{"formula": "C4H7ClN2Na2O4S", "sg": "Imma", "xc": "r2SCAN+rVV10", "electrons per atom (filled shells, C 2p)": 2.3, "band centre from the valence band top (filled shells, C 2p) [eV]": -6.26, "electrons per atom (filled shells, O 2p)": 4.9, "band centre from the valence band top (filled shells, O 2p) [eV]": -4.24, "electrons per atom (filled shells, N 2p)": 3.7, "band centre from the valence band top (filled shells, N 2p) [eV]": -6.94}
{"formula": "Ba2CoF6", "sg": "Cmce", "xc": "r2SCAN+U shifted to the HSE06 gap", "onset of direct absorption at 1 per μm [eV]": 7.54, "calculated onset above band gap [eV]": 2.33, "onset of direct absorption at 10 per μm [eV]": 7.83, "direct absorption at 589 nm [per μm]": 0.00, "efficiency of an ideal solar cell 0.5 μm thick by direct absorption [%]": 0.0}
{"formula": "Ti2NbSe6", "sg": "C2/m", "xc": "r2SCAN+rVV10", "remark": "metallic, and in good metals electrons carry most of the heat", "bulk over shear modulus": 1.98, "longitudinal sound speed [km/s]": 3.41, "transverse sound speed [km/s]": 1.87, "mean sound speed [km/s]": 2.09, "Debye temperature [K]": 220, "minimum lattice thermal conductivity [W/(m K)]": 0.50}
{"formula": "LaCo2Zn", "sg": "R-3m", "xc": "DFT (r2SCAN)", "elastic constant (C11) [GPa]": 177, "elastic constant (C12) [GPa]": 82.7, "elastic constant (C13) [GPa]": 36.3, "elastic constant (C33) [GPa]": 119, "elastic constant (C44) [GPa]": 14.9, "elastic constant (C14) [GPa]": -2.8}